r2SCAN with the gap of HSE06, with independent particles gives Ag2ZnSiTe4 (I-42m) (gap: HSE06, wavelength: 270, period: 100, width: 30, height: 150) a film RI at 270 nm of 3.04 and a thin-film extinction coefficient (k) at λ = 270 nm of 1.96.